Simulation summary

MnIrCoAl (#129) by r²SCAN+SOC => density of states within about 0.2 eV of the Fermi level 0.626 states/eV per atom, largest spin moment on one atom 3.348 μB, largest orbital moment on one atom, in size 0.032 μB
iron thallium nitride Fe7TlN2 (#123) by SOGGA => density of states within about 0.2 eV of the Fermi level 0.924 states/eV per atom, spin polarisation near the Fermi level -44.91 %, largest spin moment on one atom 2.794 μB
NiAgSn2 (P21/m), -1.5% uniaxial strain along [010] by HSE06 => density of states within about 0.2 eV of the Fermi level 0.294 states/eV per atom, energy relative to the unstrained cell 0.682 meV/atom, uniaxial stress, positive in tension -0.440 GPa
In$_4$AlN$_4$As (#119) by r2SCAN => density of states within about 0.2 eV of the Fermi level 0.117 states/eV per atom